C on N's site near the interface of Si3N4 on the polar faces of GaN, 6.0 Å into the GaN from interface 2, the N face, (000-1), of GaN against Si3N4 | HSE06 (remark: one site in one model; shallow levels aren't counted) | sole stable charge state within the GaN band gap: -1 e